Simulation summary

Q: What does PBEsol give for Fe6Co3PdNi2 in P4/mmm?
A: The bulk modulus B0 is 203 GPa.

Task: estimate the PBEsol result for MgY2Ni9 in R3m (+1.5% biaxial strain in the (10-10) plane, other dimensions held).
Answer: mean nearest-neighbour (NN) spacing 2.518 angstrom, minimum distance from Ni to its nearest neighbors 2.407 angstrom and largest Ni–ligand distance in the first coordination shell 2.489 angstrom

Q: What does PBEsol give for Cu4Zn2SiGeO4Te4 in Amm2?
A: The heat of formation is -0.51 eV per atom.

Task: estimate the r2SCAN result for Sr2MgPb3 in Cm.
Answer: atomic volume 32.5 Å³ per atom